| formula | system | functional | remark | result |
|---|---|---|---|---|
| amorphous InGaZnO4 of low density (5.24 g/cm³) | O atom (of those within 4 Å) whose 1s level changes most at an O vacancy (charge 0) | r2SCAN with a full core hole | such values missed their lab check; a learned potential made the glass; some sites aren't minima in HSE06; some sites include a lasting rearrangement of the glass | O K-edge XAS onset energy averaged over 33 sites (at a cross section of 0.25 Mb, broadened by 1 eV, aligned to the experimental ZnO peak) 531.81 eV; O K-edge XANES onset energy (minimum across 33 sites, 0.25 Mb cross-section criterion, 1 eV broadening, energy scale aligned with the measured ZnO peak) 530.51 eV; photon energy at which the O K-edge absorption cross-section rises to 0.25 Mb (highest of 33 sites, 1 eV broadening, calibrated on the experimental ZnO peak) 532.57 eV; site-to-site variation in the oxygen K-edge onset (1σ, 33 sites) 0.52 eV; O K-edge absorption onset averaged over the 4 sites bonded to 1 Ga and 2 Zn (0.25 Mb threshold, 1 eV broadening, calibrated to the measured ZnO peak) 532.09 eV; O K-edge absorption onset averaged over the 3 sites bonded to 1 Ga and 3 Zn (0.25 Mb threshold, 1 eV broadening, calibrated to the measured ZnO peak) 532.34 eV |
| amorphous oxide of Ga and Zn in the atomic ratio 2:1 | O atom (neighbours Ga at 1.88 Å (which has 4 O), Ga at 1.88 Å (4 O), Ga at 2.03 Å (5 O); 3.34 Å from the defect) at an O vacancy (charge 0; the missing O was bonded to 2 Ga and 2 Zn; nearest metals Zn at 2.1 Å, Ga at 2.2 Å, Ga at 2.2 Å, Zn at 2.3 Å and Ga at 3.5 Å), 1 eV broadening, energies calibrated against the measured ZnO peak | r2SCAN with half a core hole | such values missed their lab check; a learned potential made the glass | O K-edge absorption threshold (taken at a cross-section of 0.25 Mb) 532.46 eV; centre of gravity of the oxygen K-edge X-ray absorption spectrum over 528–548 eV 539.11 eV; photon energy of the 1st of 2 absorption maxima at the oxygen K edge 534.3 eV; absorption peak position E_peak at the O K edge (peak 2 of 2) 540.0 eV |
| amorphous oxide of In and Ga in the atomic ratio 1:2 | O atom (neighbours Ga at 1.80 Å (which has 4 O), Ga at 1.85 Å (4 O), In at 2.39 Å (6 O)), non-defective cell, melt-quench realization 6, spectrum broadened by 1 eV, photon energies calibrated using the experimental ZnO peak | LAK with a full core hole on r2SCAN geometries | such values missed their lab check; a learned potential made the glass | O K-edge absorption threshold (taken at a cross-section of 0.25 Mb) 532.22 eV; centre of gravity of the oxygen K-edge X-ray absorption spectrum over 528–548 eV 538.30 eV; photon energy of the 1st of 3 absorption maxima at the oxygen K edge 534.5 eV; absorption peak position E_peak at the O K edge (peak 2 of 3) 541.8 eV; energy of the 3rd of 3 peaks in the O K-edge XAS spectrum 545.3 eV |
| amorphous oxide of In and Zn in the atomic ratio 2:1 | O atom (of a hydroxyl; neighbours Zn at 2.04 Å (which has 4 O), In at 2.21 Å (6 O), In at 2.27 Å (5 O); H at 0.981 Å; 0.98 Å from the defect) at interstitial H (charge +1; as a hydroxyl; nearest metals Zn at 2.4 Å, Zn at 2.5 Å, In at 2.6 Å, In at 2.7 Å and In at 2.9 Å), 1 eV broadening, energies calibrated against the measured ZnO peak | LAK with a full core hole on r2SCAN geometries | such values missed their lab check; a learned potential made the glass | O K-edge absorption threshold (taken at a cross-section of 0.25 Mb) 533.84 eV; centre of gravity of the oxygen K-edge X-ray absorption spectrum over 528–548 eV 539.08 eV; photon energy of the 1st of 2 absorption maxima at the oxygen K edge 536.4 eV; absorption peak position E_peak at the O K edge (peak 2 of 2) 546.2 eV |
| amorphous In-Zn oxide (In:Zn = 1:2) | O atom (of a hydroxyl; neighbours Zn at 1.95 Å (which has 4 O), Zn at 1.99 Å (4 O), Zn at 2.04 Å (4 O); H at 1.030 Å; 1.03 Å from the defect) at interstitial H (charge +1; as a hydroxyl; nearest metals Zn at 2.4 Å, Zn at 2.6 Å, Zn at 2.6 Å, Zn at 2.6 Å and Zn at 2.7 Å), 1 eV broadening, energy scale calibrated to ZnO's measured peak | LAK with a full core hole on r2SCAN geometries | such values missed their lab check; a learned potential made the glass; the structure isn't a minimum in HSE06 | O K-edge absorption threshold (taken at a cross-section of 0.25 Mb) 533.44 eV; centre of gravity of the oxygen K-edge X-ray absorption spectrum over 528–548 eV 539.90 eV; photon energy of the 1st of 3 absorption maxima at the oxygen K edge 535.6 eV; absorption peak position E_peak at the O K edge (peak 2 of 3) 540.2 eV; energy of the 3rd of 3 peaks in the O K-edge XAS spectrum 543.3 eV |
| amorphous indium gallium zinc oxide with an atomic ratio of In:Ga:Zn = 5:1:6 | O atom (neighbours Zn at 1.88 Å (which has 3 O), Zn at 1.95 Å (5 O), Zn at 2.03 Å (4 O), In at 2.18 Å (5 O)), non-defective cell, melt-quench realization 5, spectrum broadened by 1 eV, photon energies calibrated using the experimental ZnO peak | LAK with a full core hole on r2SCAN geometries | such values missed their lab check; a learned potential made the glass | O K-edge absorption threshold (taken at a cross-section of 0.25 Mb) 531.39 eV; centre of gravity of the oxygen K-edge X-ray absorption spectrum over 528–548 eV 538.80 eV; photon energy of the 1st of 5 absorption maxima at the oxygen K edge 532.4 eV; absorption peak position E_peak at the O K edge (peak 2 of 5) 536.4 eV; energy of the 3rd of 5 peaks in the O K-edge XAS spectrum 538.7 eV; energy position of peak 4 of 5 in the O K-edge X-ray absorption near-edge structure 542.7 eV |
| amorphous indium gallium zinc oxide with an atomic ratio of In:Ga:Zn = 3:2:1 | O atom (neighbours Ga at 1.96 Å (which has 5 O), Zn at 1.97 Å (4 O), Zn at 2.04 Å (5 O), In at 2.32 Å (6 O)), non-defective cell, melt-quench realization 3, spectrum broadened by 1 eV, photon energies calibrated using the experimental ZnO peak | r2SCAN with a full core hole | such values missed their lab check; a learned potential made the glass | O K-edge absorption threshold (taken at a cross-section of 0.25 Mb) 531.83 eV; centre of gravity of the oxygen K-edge X-ray absorption spectrum over 528–548 eV 538.74 eV; photon energy of the 1st of 3 absorption maxima at the oxygen K edge 533.6 eV; absorption peak position E_peak at the O K edge (peak 2 of 3) 540.6 eV; energy of the 3rd of 3 peaks in the O K-edge XAS spectrum 545.0 eV |
| amorphous oxide of Ga and Zn in the atomic ratio 5:1 | O atom (neighbours Zn at 1.89 Å (which has 3 O), Ga at 1.91 Å (5 O), Ga at 1.94 Å (6 O)), non-defective cell, melt-quench realization 6, spectrum broadened by 1 eV, photon energies calibrated using the experimental ZnO peak | r2SCAN with half a core hole | such values missed their lab check; a learned potential made the glass | O K-edge absorption threshold (taken at a cross-section of 0.25 Mb) 532.20 eV; centre of gravity of the oxygen K-edge X-ray absorption spectrum over 528–548 eV 539.33 eV; photon energy of the 1st of 3 absorption maxima at the oxygen K edge 534.1 eV; absorption peak position E_peak at the O K edge (peak 2 of 3) 537.0 eV; energy of the 3rd of 3 peaks in the O K-edge XAS spectrum 541.3 eV |
| amorphous Ga-Zn oxide (Ga:Zn = 1:1) | O atom (neighbours Ga at 1.90 Å (which has 4 O), Zn at 1.99 Å (4 O), Zn at 2.15 Å (5 O), Zn at 2.21 Å (4 O); 2.55 Å from the defect) at an O vacancy (charge 0; the missing O was bonded to 2 Ga and 1 Zn; nearest metals Zn at 1.5 Å, Ga at 1.6 Å, Ga at 2.5 Å, Zn at 3.0 Å and Ga at 3.3 Å), 1 eV broadening, energy scale calibrated to ZnO's measured peak | LAK with a full core hole on r2SCAN geometries | such values missed their lab check; a learned potential made the glass | O K-edge absorption threshold (taken at a cross-section of 0.25 Mb) 531.77 eV; centre of gravity of the oxygen K-edge X-ray absorption spectrum over 528–548 eV 538.31 eV; photon energy of the 1st of 3 absorption maxima at the oxygen K edge 533.0 eV; absorption peak position E_peak at the O K edge (peak 2 of 3) 535.1 eV; energy of the 3rd of 3 peaks in the O K-edge XAS spectrum 544.3 eV |
| amorphous indium gallium zinc oxide with an atomic ratio of In:Ga:Zn = 3:1:1 | O atom (neighbours Ga at 1.88 Å (which has 5 O), Zn at 1.95 Å (4 O), In at 2.11 Å (6 O); 2.21 Å from the defect) at an O vacancy (charge +2; the missing O was bonded to 1 In and 2 Ga; nearest metals Ga at 2.1 Å, Ga at 2.2 Å, In at 2.8 Å, In at 3.4 Å and In at 3.5 Å), 1 eV broadening, energies calibrated against the measured ZnO peak | r2SCAN with a full core hole | such values missed their lab check; a learned potential made the glass | O K-edge absorption threshold (taken at a cross-section of 0.25 Mb) 531.96 eV; centre of gravity of the oxygen K-edge X-ray absorption spectrum over 528–548 eV 538.43 eV; photon energy of the 1st of 2 absorption maxima at the oxygen K edge 533.5 eV; absorption peak position E_peak at the O K edge (peak 2 of 2) 538.2 eV |
| amorphous oxide of In and Zn in the atomic ratio 1:5 | O atom (of a hydroxyl; neighbours Zn at 1.97 Å (which has 4 O), Zn at 2.01 Å (4 O), Zn at 2.06 Å (4 O); H at 1.006 Å; 1.01 Å from the defect) at interstitial H (charge +1; as a hydroxyl; nearest metals Zn at 2.2 Å, Zn at 2.3 Å, Zn at 2.4 Å, Zn at 2.5 Å and Zn at 2.6 Å), 1 eV broadening, energies calibrated against the measured ZnO peak | LAK with a full core hole on r2SCAN geometries | such values missed their lab check; a learned potential made the glass | O K-edge absorption threshold (taken at a cross-section of 0.25 Mb) 534.00 eV; centre of gravity of the oxygen K-edge X-ray absorption spectrum over 528–548 eV 539.53 eV; energy position E_max of the only O K-edge XAS maximum 538.8 eV |
| amorphous oxide of In and Ga in the atomic ratio 1:5 | O atom (neighbours Ga at 1.86 Å (which has 4 O), Ga at 1.90 Å (5 O), Ga at 1.90 Å (5 O)), non-defective cell, melt-quench realization 6, spectrum broadened by 1 eV, photon energies calibrated using the experimental ZnO peak | LAK with a full core hole on r2SCAN geometries | such values missed their lab check; a learned potential made the glass | O K-edge absorption threshold (taken at a cross-section of 0.25 Mb) 533.16 eV; centre of gravity of the oxygen K-edge X-ray absorption spectrum over 528–548 eV 538.89 eV; energy position E_max of the only O K-edge XAS maximum 536.7 eV |
| amorphous oxide of Ga and Zn in the atomic ratio 1:2 | O atom (neighbours Zn at 1.90 Å (which has 4 O), Ga at 1.97 Å (5 O), Zn at 2.02 Å (4 O), Zn at 2.24 Å (4 O)), non-defective cell, melt-quench realization 2, spectrum broadened by 1 eV, photon energies calibrated using the experimental ZnO peak | r2SCAN with half a core hole | such values missed their lab check; a learned potential made the glass | O K-edge absorption threshold (taken at a cross-section of 0.25 Mb) 532.05 eV; centre of gravity of the oxygen K-edge X-ray absorption spectrum over 528–548 eV 538.62 eV; photon energy of the 1st of 2 absorption maxima at the oxygen K edge 534.5 eV; absorption peak position E_peak at the O K edge (peak 2 of 2) 541.7 eV |
| amorphous oxide of In and Ga in the atomic ratio 3:1 | O atom (neighbours In at 2.05 Å (which has 5 O), In at 2.06 Å (5 O), In at 2.10 Å (6 O)), non-defective cell, melt-quench realization 7, spectrum broadened by 1 eV, photon energies calibrated using the experimental ZnO peak | r2SCAN with half a core hole | such values missed their lab check; a learned potential made the glass | O K-edge absorption threshold (taken at a cross-section of 0.25 Mb) 531.05 eV; centre of gravity of the oxygen K-edge X-ray absorption spectrum over 528–548 eV 538.55 eV; photon energy of the 1st of 3 absorption maxima at the oxygen K edge 533.2 eV; absorption peak position E_peak at the O K edge (peak 2 of 3) 540.7 eV; energy of the 3rd of 3 peaks in the O K-edge XAS spectrum 545.1 eV |
| amorphous indium gallium zinc oxide with an atomic ratio of In:Ga:Zn = 1:4:1 | O atom (neighbours Ga at 1.82 Å (which has 4 O), Ga at 1.87 Å (4 O), Ga at 1.99 Å (5 O)), non-defective cell, melt-quench realization 1, spectrum broadened by 1 eV, photon energies calibrated using the experimental ZnO peak | r2SCAN with a full core hole | such values missed their lab check; a learned potential made the glass | O K-edge absorption threshold (taken at a cross-section of 0.25 Mb) 532.79 eV; centre of gravity of the oxygen K-edge X-ray absorption spectrum over 528–548 eV 538.93 eV; photon energy of the 1st of 2 absorption maxima at the oxygen K edge 535.1 eV; absorption peak position E_peak at the O K edge (peak 2 of 2) 539.6 eV |
| amorphous oxide of In and Ga in the atomic ratio 2:1 | O atom (neighbours Ga at 1.86 Å (which has 4 O), In at 2.11 Å (5 O), In at 2.29 Å (6 O), In at 2.39 Å (7 O)), non-defective cell, melt-quench realization 8, spectrum broadened by 1 eV, photon energies calibrated using the experimental ZnO peak | LAK with a full core hole on r2SCAN geometries | such values missed their lab check; a learned potential made the glass | O K-edge absorption threshold (taken at a cross-section of 0.25 Mb) 531.78 eV; centre of gravity of the oxygen K-edge X-ray absorption spectrum over 528–548 eV 538.86 eV; photon energy of the 1st of 4 absorption maxima at the oxygen K edge 533.6 eV; absorption peak position E_peak at the O K edge (peak 2 of 4) 536.4 eV; energy of the 3rd of 4 peaks in the O K-edge XAS spectrum 539.9 eV; energy position of peak 4 of 4 in the O K-edge X-ray absorption near-edge structure 546.2 eV |
| amorphous indium gallium zinc oxide with an atomic ratio of In:Ga:Zn = 2:3:1 | O atom (neighbours Ga at 1.84 Å (which has 5 O), Zn at 1.97 Å (4 O), In at 2.06 Å (5 O)), non-defective cell, melt-quench realization 8, spectrum broadened by 1 eV, photon energies calibrated using the experimental ZnO peak | LAK with a full core hole on r2SCAN geometries | such values missed their lab check; a learned potential made the glass | O K-edge absorption threshold (taken at a cross-section of 0.25 Mb) 531.92 eV; centre of gravity of the oxygen K-edge X-ray absorption spectrum over 528–548 eV 538.62 eV; photon energy of the 1st of 3 absorption maxima at the oxygen K edge 534.2 eV; absorption peak position E_peak at the O K edge (peak 2 of 3) 542.2 eV; energy of the 3rd of 3 peaks in the O K-edge XAS spectrum 545.9 eV |
| amorphous indium gallium zinc oxide with an atomic ratio of In:Ga:Zn = 10:1:1 | O atom (neighbours Ga at 2.00 Å (which has 5 O), In at 2.09 Å (5 O), In at 2.15 Å (5 O), In at 2.36 Å (6 O)), non-defective cell, melt-quench realization 6, spectrum broadened by 1 eV, photon energies calibrated using the experimental ZnO peak | r2SCAN with half a core hole | such values missed their lab check; a learned potential made the glass | O K-edge absorption threshold (taken at a cross-section of 0.25 Mb) 531.32 eV; centre of gravity of the oxygen K-edge X-ray absorption spectrum over 528–548 eV 538.69 eV; photon energy of the 1st of 2 absorption maxima at the oxygen K edge 533.6 eV; absorption peak position E_peak at the O K edge (peak 2 of 2) 539.7 eV |